Computed values

water attack with Si–N bond rupture, facilitated by H3PO4 in aqueous solution, on SiF-NH at a corner of the Si4(NH)6 cage (a silicon nitride cluster with H on all other corners) (3 further explicit waters, etchant at 1 mol/L, associative path) was studied in ωB97M-V/C-PCM//B3LYP-D4 (remark: this method missed its lab check), where its Gibbs energy of the second intermediate relative to the separated reactants (adduct, 25 °C) equals -9.1 kJ/mol.